Simulation summary

optB88-vdW//rev-vdW-DF2 run on elementary step RhH(CO)4* → RhH(CO)3* + CO* on Rh(111) in the presence of 7.9 preadsorbed CO per nm², 1.01 nm² cell (remark: the same calculation in rev-vdW-DF2 missed its lab check on clean surfaces' barriers; a bond is so stretched that an adsorbate may be little more than its pieces; a ligand is bound by another atom than usual; a pose with a barely broken bond is lower; an adsorbed state may be short-lived; the saddle has no imaginary mode on a rigid slab; the top lies below the separated reactants or products) finished: activation barrier from the adsorbed reactant = -0.06 eV
optB88-vdW//rev-vdW-DF2 run on AlH2(N(CH3)2)(ads) → AlH(N(CH3)2)(ads) + H(ads) on NiAl(100) (Al-terminated) (remark: the same calculation in rev-vdW-DF2 missed its lab check) finished: activation barrier from the adsorbed reactant = 0.40 eV, energy of the transition state relative to the gas-phase reactant = -2.67 eV
r²SCAN+rVV10//rev-vdW-DF2 run on the reaction CCHCHCHCHC* → CCHCHCHCC* + H* on Ir(100) (remark: the same calculation in rev-vdW-DF2 missed its lab check) finished: activation barrier from the adsorbed reactant = 0.42 eV
rev-vdW-DF2 run on CH3OH(a) → CH3(a) + OH(a) on Mo(110) precovered with 12.5 × 10¹⁴ CO/cm², 1.12 nm² cell (remark: this method missed its lab check on clean surfaces' barriers) finished: activation barrier from the adsorbed reactant = 1.27 eV, reverse activation barrier from the separately adsorbed products = 1.99 eV, energy of the transition state relative to the gas-phase reactant = 0.77 eV, energy of the transition state less that on the clean surface, both relative to the gas = 0.59 eV